{"formula": "ordered Hf0.5Zr0.5O2", "sg": "Pc", "case": "W_Hf–Mg_Hf, alloy in an ordered configuration", "xc": "PBE0", "remark": "the host may rearrange around Mg_Hf–W_Hf(+2); the host may rearrange around Mg_Hf(0)", "E_b (positive means attraction) for (Mg_Hf-W_Hf)•• from Mg_Hf× + W_Hf•• [eV]": 0.38}
{"formula": "olivine MnPO4 (0 1 0) surface", "case": "outermost layer O, subsurface MnPO2", "xc": "r²SCAN+U", "displacement of surface oxygen atoms away from the middle of the slab [Å]": -0.17}
{"formula": "C24H18Cu2I2N4O3", "sg": "C2", "case": "self-trapped hole", "xc": "r²SCAN+rVV10", "remark": "no self-trapped carrier was found", "self-trapping energy [eV]": 0.00}
{"formula": "Ca6GaN5", "sg": "P63/mcm", "case": "Mg_Ga defect, at the defect's most favorable μ limit", "xc": "r²SCAN with HSE06 band edges", "remark": "further charges may be stable", "defect formation energy at the valence band maximum (q = 0) [eV]": 1.81, "defect formation energy at the valence band maximum (q = -1) [eV]": 2.44}